{"compound": "Lu₁₂Y₁₁AgO₂₄(O₂)₁₂", "space_group": "Cm", "method": "r2SCAN", "mean atomic volume [A^3/atom]": 12.5}
{"compound": "(2 2 1) KPt₄Ge₂ surface", "space_group": "P4₂/mnm", "method": "r2SCAN+rVV10", "specific surface energy [J/m^2]": 1.18}